DFT results

compound  symmetry  functional  real dielectric function ε_1(633 nm)  imaginary dielectric function ε_2(633 nm)
In₂Ca₅  R3̄m  DFT-r2SCAN  -4.2  15
Ca2Pt3Ge5  Ibam  DFT-r2SCAN  -2.9  17
WNb₃  Fm3̄m  DFT-r2SCAN  -2.4  21
Al₃Zn₂NiHf₃  P6̄2m  DFT-r2SCAN  3.8  27
GaNi₈Sb₂  C2/m  DFT-r2SCAN  -6.4  18
AlZn₂Ag₅Ca₂  P4/mbm  DFT-r2SCAN  -18  8.2
Pd2AgCd3  P4/mmm  DFT-r2SCAN  -10  5.9
IrRhCo₄  Immm  DFT-r2SCAN  -8.5  39
MnNi5Ge  P4/mmm  DFT-r2SCAN  -2.6  29
In₂Cu  C2/c  DFT-r2SCAN  -29  30
SrIrSi3  I4mm  DFT-r2SCAN  -11  16
Al₂Ta₃C  P4₁32  DFT-r2SCAN  3.1  27
Zn₅Ba₂Ge₃  Ibam  DFT-r2SCAN  6.0  19
GaIn₄Zr₅  P4/mmm  DFT-r2SCAN  2.4  17
Sn₄PdS₃  Pm  r2SCAN+rVV10  14  17
Cu6Au5Si  Immm  DFT-r2SCAN  -13  9.5
Ga₄Zn₃PdCa₂  P4̄m2  DFT-r2SCAN  -17  14
indium bismuthide  Fm3̄m  r2SCAN+rVV10  -33  23
Hf₄GeN₂  Cmcm  DFT-r2SCAN  0.69  19
AgHf  P4/nmm  DFT-r2SCAN  6.5  27
ZnIrMgSi  P3̄m1  DFT-r2SCAN  3.5  10
Y6Mg23Ga  Fm-3m  DFT-r2SCAN  -9.7  22
Mn₃B₄  Immm  DFT-r2SCAN  1.2  20
Cr₄MnCuS₈  F4̄3m  DFT-r2SCAN  11  6.0
Al₅PdY₃  P6̄2m  DFT-r2SCAN  2.7  23
PtZr₆Sb₂  P6̄2m  DFT-r2SCAN  1.8  21
Zn₂SrSi₂  I4/mmm  DFT-r2SCAN  11  24
GaPt₄La₂As₃  P4̄m2  DFT-r2SCAN  2.3  17
RhPt3Si4  Pm  DFT-r2SCAN  12  13
YHg3  P63/mmc  DFT-r2SCAN  -13  14
PuS  R-3m  DFT-r2SCAN  -2.3  14
NbTiTe₄  C2/m  r2SCAN+rVV10  4.2  7.0